Calculated properties

According to DFT-r2SCAN, S_Si in 4H-silicon carbide (4H structure, charge state -2, defect point group C1) has a ⟨d(S–C)⟩ over 2 C neighbors of the defect S of 1.860 Å and a net integrated spin magnetization of 0 μ_B.